Computed values

Compound & System & Method & Remark & Result \\
\hline
Ga substituting for Ag at the Σ5 (310)[001] symmetric tilt grain boundary in fcc Ag & one Ga atom per 0.27 nm² of boundary, pulled along its normal at 0 K with the lateral lattice held, 40-site bicrystal 4.1 Å across at its narrowest with boundaries 13 Å apart, strain counted from the clean bicrystal's length, tension positive & RPBE & not fully relaxed & stress along the loading direction at 13.5% strain 4.2 GPa; stress along the loading direction at 15% strain 4.3 GPa \\
non-crystalline Al$_{2}$O$_{3}$ with 7.2 surface OH groups per square nanometer & 2,2,6,6-tetramethyl-3,5-heptanedione (enol) adsorbed, surface cell area 2.22 nm², p = 10 Pa & transition-state theory on HSE06-D3(BJ)//r²SCAN+rVV10 & not checked against measurements; one patch of a glass that a learned potential made; the slab has a lower form & log10 θ$_{eq}$ of the intact molecule at 250 °C, neglecting reactions -1.8 \\